Simulation summary

r²SCAN+rVV10 predicts that pyridine adsorbed on amorphous InGaZnO4 with 6.9 OH per nm² (not dissociated, surface concentration 0.86E14 cm-2) (remark: one small patch, and a learned potential made the glass; the surface is metastable, as it has a lower form; a bond of the surface opens) has a shortest bond length between an N atom of the adsorbate and an Zn atom of the surface of 2.08 Å. r²SCAN+rVV10 gives HNMe2 adsorbed on bare wurtzite ZnO(10-10) (not dissociated, surface concentration 0.75E14 cm-2) a shortest bond length between an N atom of the adsorbate and an Zn atom of the surface of 2.04 Å, a shortest H···O hydrogen-bond distance (adsorbate N-H donor) of 1.84 Å, a largest change in d(N–H) from the free to the adsorbed molecule of 0.021 Å and a largest change in d(C–N) from the free to the adsorbed molecule of 0.018 Å.